Relaxed structures from a DFT study of interstitial Cu at the P core of the Lomer edge dislocation in InP (F-43m)

They can include metastable forms and reference structures, such as a clean host or a free molecule. Learned potentials proposed many of the starting structures, and made any amorphous part.

The defect in the dipole's cell (CuIn280P280, charge +2, net moment 1 μB), relaxed in r2SCAN:
561
Lattice="20.6708 -20.9767 -2.0937 20.6722 20.9767 2.0832 0 0 16.707" pbc="T T T"
In 20.688 -18.777 -0.01
P 18.729 -17.208 -0.01
P 22.823 -17.219 -0.011
In 21.259 -12.762 -0.01
In 25.397 -12.784 -0.01
In 17.208 -12.649 -0.008
In 13.128 -12.45 -0.007
P 23.344 -11.255 -0.01
P 27.552 -11.334 -0.012
P 19.276 -11.196 -0.009
P 11.016 -11.099 -0.006
P 15.23 -11.104 -0.008
In 8.938 -6.922 -0.005
In 13.089 -6.921 -0.007
In 17.187 -6.833 -0.008
In 21.2 -6.739 -0.01
In 25.354 -6.729 -0.011
In 29.577 -6.643 -0.012
In 33.796 -6.646 -0.013
P 11.011 -5.543 -0.006
P 6.917 -5.429 -0.008
P 15.105 -5.436 -0.008
P 19.121 -5.228 -0.009
P 23.232 -5.222 -0.01
P 27.411 -5.17 -0.012
P 35.965 -5.175 -0.014
P 31.688 -5.055 -0.013
In 9.672 -1.211 -0.019
In 12.408 -1.224 -0.01
In 1.514 -0.798 -0.019
In 16.328 -0.844 -0.009
In 20.479 -0.765 -0.01
In 24.685 -0.733 -0.011
In 38.678 -0.742 -0.015
In 28.965 -0.645 -0.012
In 34.409 -0.647 -0.013
P 20.216 -20.21 2.081
In 23.12 -15.753 2.09
In 19 -15.742 2.08
P 25.283 -14.298 2.08
P 21.102 -14.237 2.081
P 17.115 -14.082 2.08
In 19.292 -9.751 2.081
In 23.361 -9.751 2.079
In 27.545 -9.783 2.078
In 11.016 -9.697 2.08
In 15.219 -9.701 2.078
P 8.909 -8.334 2.076
P 13.119 -8.333 2.075
P 17.264 -8.251 2.082
P 21.309 -8.216 2.079
P 25.447 -8.249 2.078
P 29.618 -8.197 2.077
In 11.012 -4.13 2.073
In 7.097 -4.028 2.079
In 14.986 -4.019 2.078
In 18.9 -3.765 2.078
In 23.014 -3.737 2.078
In 27.258 -3.658 2.077
In 36.11 -3.665 2.075
In 31.684 -3.506 2.076
P 9.07 -2.555 2.074
P 12.966 -2.589 2.074
P 5.244 -2.267 2.082
P 16.787 -2.279 2.078
P 20.878 -2.219 2.079
P 25.043 -2.204 2.078
P 38.33 -2.211 2.074
P 29.36 -2.113 2.077
P 34.016 -2.114 2.075
Cu 4.144 -0.233 2.078
In 8.53 2.031 2.076
In 13.548 2.018 2.074
In 17.834 2.187 2.077
In 22.011 2.214 2.078
In 26.102 2.25 2.078
In 37.279 2.252 2.074
In 4.251 2.397 2.079
In 29.916 2.759 2.077
In 33.468 2.76 2.075
P 11.023 3.223 2.08
P 15.585 3.619 2.08
P 6.517 3.676 2.081
P 19.854 3.721 2.079
P 23.985 3.766 2.078
P 27.808 4.07 2.077
P 35.575 4.074 2.075
P 31.692 4.473 2.076
In 8.947 8.039 2.08
In 13.1 8.023 2.079
In 17.315 8.174 2.081
In 21.451 8.201 2.079
In 25.5 8.32 2.077
In 29.581 8.522 2.076
P 11.025 9.622 2.081
P 15.16 9.634 2.08
P 19.365 9.713 2.079
P 23.431 9.774 2.077
P 27.477 9.867 2.077
In 25.519 14.129 2.077
In 17.345 14.235 2.079
In 21.497 14.221 2.077
P 19.468 15.743 2.076
P 23.581 15.731 2.071
P 11.011 -5.566 4.141
In 9.673 -1.192 4.143
In 12.405 -1.204 4.134
In 20.702 -18.764 4.168
P 22.869 -17.263 4.157
P 18.732 -17.21 4.167
In 21.258 -12.763 4.172
In 25.396 -12.787 4.171
In 17.205 -12.648 4.169
In 13.128 -12.45 4.168
P 23.343 -11.256 4.168
P 27.552 -11.335 4.167
P 19.276 -11.197 4.17
P 11.016 -11.099 4.167
P 15.228 -11.1 4.168
In 8.932 -6.936 4.162
In 13.096 -6.934 4.162
In 17.185 -6.832 4.171
In 21.198 -6.738 4.168
In 25.353 -6.728 4.167
In 29.577 -6.642 4.165
In 33.797 -6.646 4.165
P 6.923 -5.425 4.172
P 15.099 -5.432 4.169
P 19.118 -5.226 4.167
P 23.23 -5.221 4.167
P 27.41 -5.17 4.166
P 35.966 -5.174 4.165
P 31.688 -5.055 4.165
In 1.517 -0.796 4.183
In 16.33 -0.843 4.161
In 20.478 -0.764 4.165
In 24.684 -0.733 4.166
In 38.68 -0.742 4.163
In 28.964 -0.645 4.165
In 34.41 -0.647 4.164
P 7.957 0.646 4.178
P 14.116 0.626 4.166
P 3.73 0.734 4.159
P 18.291 0.743 4.166
P 22.482 0.77 4.166
P 26.697 0.829 4.166
P 36.68 0.832 4.163
P 30.575 1.378 4.165
P 32.808 1.379 4.164
In 11.027 4.832 4.163
In 15.387 5.109 4.17
In 6.676 5.154 4.189
In 19.59 5.195 4.167
In 23.709 5.23 4.167
In 27.693 5.503 4.165
In 35.687 5.507 4.164
In 31.691 5.824 4.164
P 8.934 6.474 4.173
P 13.125 6.455 4.168
P 17.431 6.665 4.17
P 21.603 6.727 4.167
P 25.594 6.891 4.166
P 29.585 7.132 4.165
P 33.795 7.136 4.164
In 11.02 11.184 4.17
In 15.161 11.183 4.169
In 19.343 11.211 4.168
In 23.414 11.215 4.168
In 27.489 11.266 4.163
P 17.259 12.719 4.169
P 25.442 12.718 4.167
P 13.092 12.778 4.17
P 21.396 12.751 4.168
In 19.675 17.221 4.167
In 23.8 17.169 4.166
P 21.827 18.73 4.166
In 5.795 -0.84 4.264
In 11.018 -4.197 6.235
P 9.097 -2.602 6.205
P 12.941 -2.611 6.206
In 13.529 2.018 6.246
P 20.238 -20.207 6.256
In 23.127 -15.78 6.254
In 19.001 -15.742 6.256
P 21.112 -14.252 6.253
P 25.282 -14.308 6.253
P 17.116 -14.082 6.256
In 19.293 -9.752 6.259
In 23.361 -9.753 6.256
In 27.545 -9.784 6.255
In 11.017 -9.699 6.255
In 15.217 -9.701 6.256
P 8.913 -8.33 6.254
P 13.117 -8.33 6.254
P 17.264 -8.252 6.258
P 21.308 -8.216 6.256
P 25.446 -8.249 6.255
P 29.618 -8.197 6.254
In 7.054 -4.028 6.272
In 14.999 -4.023 6.261
In 18.897 -3.765 6.255
In 23.011 -3.736 6.255
In 27.257 -3.657 6.254
In 36.115 -3.663 6.253
In 31.686 -3.505 6.253
P 5.254 -2.287 6.292
P 16.781 -2.27 6.257
P 20.872 -2.216 6.255
P 25.039 -2.203 6.255
P 38.336 -2.208 6.253
P 29.359 -2.112 6.254
P 34.018 -2.114 6.253
In 8.558 2.036 6.262
In 4.251 2.229 6.279
In 17.828 2.189 6.251
In 22.008 2.214 6.254
In 26.101 2.25 6.254
In 37.282 2.252 6.251
In 29.916 2.759 6.254
In 33.469 2.759 6.252
P 11.03 3.236 6.255
P 6.499 3.624 6.259
P 15.573 3.612 6.26
P 19.85 3.72 6.256
P 23.983 3.765 6.255
P 27.808 4.07 6.254
P 35.577 4.072 6.252
P 31.693 4.472 6.253
In 8.948 8.038 6.264
In 13.098 8.024 6.257
In 17.315 8.174 6.257
In 21.45 8.2 6.256
In 25.503 8.322 6.255
In 29.581 8.522 6.253
P 11.025 9.622 6.26
P 15.16 9.634 6.258
P 19.365 9.712 6.257
P 23.431 9.772 6.256
P 27.479 9.871 6.254
In 25.522 14.131 6.256
In 17.346 14.236 6.258
In 21.499 14.222 6.257
P 19.47 15.744 6.259
P 23.584 15.733 6.262
In 20.703 -18.758 8.345
P 22.865 -17.258 8.343
P 18.729 -17.209 8.344
In 21.263 -12.774 8.343
In 25.395 -12.794 8.342
In 17.207 -12.649 8.344
In 13.129 -12.451 8.345
P 23.344 -11.26 8.342
P 27.55 -11.339 8.342
P 19.281 -11.204 8.344
P 11.018 -11.099 8.344
P 15.229 -11.102 8.344
In 8.947 -6.943 8.349
In 13.095 -6.938 8.346
In 17.189 -6.833 8.345
In 21.199 -6.738 8.344
In 25.353 -6.728 8.342
In 29.578 -6.642 8.342
In 33.799 -6.645 8.341
P 11.018 -5.555 8.346
P 15.099 -5.435 8.346
P 19.119 -5.225 8.344
P 23.23 -5.22 8.343
P 27.41 -5.169 8.342
P 35.97 -5.173 8.341
P 31.69 -5.055 8.341
In 9.548 -1.362 8.349
In 12.512 -1.364 8.346
In 1.572 -0.763 8.35
In 16.32 -0.84 8.345
In 20.469 -0.765 8.344
In 24.68 -0.733 8.343
In 38.698 -0.734 8.34
In 28.963 -0.645 8.342
In 34.415 -0.645 8.341
P 8.004 0.619 8.35
P 14.053 0.613 8.347
P 3.776 0.748 8.34
P 18.277 0.748 8.344
P 22.474 0.77 8.344
P 26.694 0.829 8.343
P 36.689 0.83 8.339
P 30.576 1.377 8.342
P 32.809 1.379 8.341
In 15.385 5.111 8.346
In 19.588 5.194 8.344
In 23.709 5.23 8.343
In 27.694 5.503 8.342
In 35.688 5.506 8.34
In 31.692 5.824 8.341
P 8.923 6.461 8.347
P 13.124 6.456 8.347
P 17.43 6.665 8.345
P 21.602 6.726 8.344
P 25.595 6.891 8.342
P 29.586 7.132 8.341
P 33.796 7.135 8.339
In 11.02 11.184 8.348
In 15.162 11.184 8.346
In 19.346 11.212 8.346
In 23.416 11.216 8.344
In 27.492 11.268 8.343
P 17.261 12.72 8.347
P 25.445 12.718 8.345
P 13.093 12.778 8.347
P 21.399 12.752 8.347
In 19.682 17.225 8.348
In 23.802 17.195 8.345
P 6.939 -5.441 8.352
In 5.744 -0.83 8.363
In 11.025 4.833 8.35
In 6.663 5.125 8.355
P 21.828 18.743 8.358
P 20.23 -20.207 10.431
In 23.125 -15.78 10.432
In 19 -15.742 10.432
P 21.111 -14.251 10.433
P 25.282 -14.309 10.43
P 17.116 -14.081 10.433
In 19.294 -9.753 10.43
In 23.361 -9.753 10.429
In 27.545 -9.784 10.428
In 11.021 -9.704 10.435
In 15.219 -9.702 10.433
P 8.918 -8.338 10.437
P 13.119 -8.332 10.436
P 17.265 -8.253 10.432
P 21.309 -8.217 10.431
P 25.446 -8.249 10.43
P 29.618 -8.197 10.429
In 7.049 -4.022 10.432
In 14.998 -4.021 10.431
In 18.897 -3.765 10.433
In 23.011 -3.736 10.432
In 27.257 -3.657 10.43
In 36.12 -3.661 10.428
In 31.688 -3.505 10.429
P 5.262 -2.27 10.436
P 16.781 -2.27 10.434
P 20.872 -2.216 10.432
P 25.04 -2.203 10.431
P 38.342 -2.205 10.428
P 29.36 -2.112 10.43
P 34.021 -2.114 10.429
In 8.538 2.031 10.448
In 13.524 2.02 10.447
In 4.223 2.197 10.442
In 17.827 2.189 10.438
In 22.008 2.214 10.433
In 26.101 2.25 10.431
In 37.281 2.253 10.428
In 29.916 2.759 10.43
In 33.468 2.76 10.429
P 11.024 3.232 10.44
P 6.477 3.613 10.432
P 15.572 3.611 10.43
P 19.85 3.719 10.432
P 23.983 3.765 10.432
P 27.808 4.07 10.43
P 35.576 4.073 10.429
P 31.692 4.473 10.429
In 8.944 8.031 10.436
In 13.098 8.024 10.435
In 17.315 8.174 10.433
In 21.451 8.2 10.432
In 25.503 8.322 10.431
In 29.583 8.521 10.43
P 11.021 9.619 10.435
P 15.16 9.633 10.434
P 19.366 9.712 10.434
P 23.432 9.772 10.431
P 27.481 9.87 10.431
In 25.523 14.136 10.432
In 17.351 14.239 10.435
In 21.508 14.229 10.434
P 19.477 15.748 10.438
P 23.591 15.744 10.437
In 11.02 -4.197 10.458
P 9.1 -2.604 10.489
P 12.94 -2.608 10.489
In 20.699 -18.764 12.519
P 22.865 -17.262 12.529
P 18.73 -17.209 12.521
In 21.258 -12.763 12.515
In 25.396 -12.787 12.512
In 17.205 -12.648 12.521
In 13.128 -12.45 12.524
P 23.343 -11.256 12.517
P 27.552 -11.335 12.517
P 19.276 -11.197 12.519
P 11.017 -11.098 12.526
P 15.229 -11.1 12.523
In 8.94 -6.943 12.527
In 13.101 -6.937 12.529
In 17.187 -6.832 12.519
In 21.199 -6.739 12.52
In 25.353 -6.729 12.518
In 29.578 -6.642 12.517
In 33.799 -6.645 12.517
P 11.017 -5.57 12.549
P 6.937 -5.438 12.519
P 15.102 -5.432 12.522
P 19.12 -5.226 12.521
P 23.231 -5.221 12.519
P 27.41 -5.17 12.518
P 35.969 -5.173 12.516
P 31.69 -5.055 12.517
In 1.563 -0.763 12.526
In 5.734 -0.833 12.517
In 16.328 -0.843 12.529
In 20.477 -0.764 12.523
In 24.684 -0.733 12.52
In 38.694 -0.735 12.516
In 28.965 -0.645 12.519
In 34.414 -0.646 12.517
P 7.94 0.633 12.525
P 14.114 0.625 12.525
P 3.761 0.742 12.534
P 18.29 0.742 12.522
P 22.482 0.77 12.52
P 26.698 0.829 12.519
P 36.686 0.831 12.516
P 30.576 1.377 12.519
P 32.809 1.379 12.517
In 11.025 4.833 12.528
In 6.662 5.123 12.515
In 15.386 5.109 12.52
In 19.59 5.194 12.521
In 23.71 5.23 12.52
In 27.695 5.503 12.518
In 35.688 5.508 12.517
In 31.692 5.824 12.518
P 8.922 6.46 12.523
P 13.125 6.455 12.523
P 17.431 6.664 12.52
P 21.603 6.726 12.52
P 25.595 6.892 12.519
P 29.587 7.133 12.519
P 33.796 7.137 12.518
In 11.02 11.184 12.522
In 15.162 11.183 12.522
In 19.347 11.213 12.521
In 23.416 11.216 12.519
In 27.492 11.268 12.519
P 17.262 12.719 12.522
P 25.444 12.718 12.519
P 13.093 12.778 12.522
P 21.4 12.753 12.52
In 19.697 17.238 12.521
In 23.816 17.21 12.521
P 21.843 18.761 12.52
In 9.661 -1.196 12.557
In 12.394 -1.2 12.56
P 20.214 -20.21 14.606
In 23.118 -15.752 14.595
In 18.999 -15.741 14.608
P 25.28 -14.295 14.606
P 21.1 -14.236 14.606
P 17.115 -14.081 14.61
In 19.292 -9.751 14.608
In 23.361 -9.752 14.607
In 27.545 -9.783 14.605
In 11.017 -9.697 14.614
In 15.219 -9.701 14.613
P 8.91 -8.333 14.62
P 13.12 -8.332 14.618
P 17.265 -8.251 14.608
P 21.309 -8.216 14.608
P 25.447 -8.249 14.607
P 29.618 -8.197 14.606
In 11.017 -4.134 14.618
In 7.064 -4.023 14.604
In 14.988 -4.019 14.613
In 18.901 -3.765 14.61
In 23.015 -3.737 14.608
In 27.259 -3.658 14.607
In 36.113 -3.663 14.604
In 31.686 -3.506 14.606
P 9.069 -2.577 14.616
P 12.968 -2.59 14.615
P 5.246 -2.295 14.584
P 16.788 -2.279 14.611
P 20.879 -2.219 14.609
P 25.043 -2.204 14.608
P 38.332 -2.208 14.602
P 29.36 -2.112 14.607
P 34.017 -2.114 14.605
In 8.539 2.039 14.601
In 13.549 2.02 14.615
In 4.245 2.229 14.589
In 17.835 2.187 14.611
In 22.011 2.214 14.609
In 26.102 2.25 14.608
In 37.28 2.252 14.604
In 29.916 2.759 14.607
In 33.469 2.76 14.605
P 11.03 3.226 14.61
P 6.486 3.632 14.616
P 15.586 3.619 14.611
P 19.855 3.721 14.61
P 23.985 3.766 14.608
P 27.809 4.07 14.607
P 35.576 4.073 14.605
P 31.693 4.473 14.606
In 8.947 8.037 14.606
In 13.099 8.023 14.611
In 17.316 8.174 14.608
In 21.451 8.2 14.608
In 25.503 8.322 14.607
In 29.582 8.522 14.607
P 11.025 9.621 14.61
P 15.16 9.633 14.61
P 19.366 9.712 14.608
P 23.432 9.772 14.607
P 27.48 9.871 14.607
In 25.525 14.138 14.604
In 17.351 14.238 14.608
In 21.508 14.229 14.607
P 19.476 15.747 14.604
P 23.59 15.744 14.604
In 5.797 -0.837 16.601
P 7.962 0.642 16.689
P 14.112 0.621 16.698
P 3.727 0.734 16.71
P 18.292 0.741 16.698
P 22.483 0.77 16.697
P 26.698 0.829 16.696
P 36.679 0.832 16.693
P 30.575 1.378 16.695
P 32.807 1.379 16.694
In 11.026 4.826 16.698
In 15.391 5.113 16.699
In 6.673 5.159 16.683
In 19.591 5.195 16.698
In 23.71 5.23 16.696
In 27.694 5.503 16.695
In 35.687 5.507 16.694
In 31.691 5.824 16.695
P 8.934 6.473 16.696
P 13.125 6.453 16.699
P 17.434 6.668 16.698
P 21.604 6.728 16.697
P 25.595 6.891 16.695
P 29.586 7.133 16.695
P 33.796 7.136 16.695
In 11.02 11.184 16.698
In 15.162 11.183 16.698
In 19.345 11.212 16.696
In 23.416 11.217 16.695
In 27.49 11.267 16.697
P 17.261 12.72 16.696
P 25.444 12.719 16.692
P 13.093 12.778 16.698
P 21.398 12.752 16.694
In 19.678 17.225 16.694
In 23.798 17.195 16.696
P 21.821 18.741 16.682
